Simulation summary

With r2SCAN, we obtain for Se on P's site next to interstitial H in zinc-blende InP (F-43m) (charge 0, C3v symmetry) a bond length H-In (at the defect, 64-site cell, one k-point) of 1.877 Å and a net spin moment of 0 μB.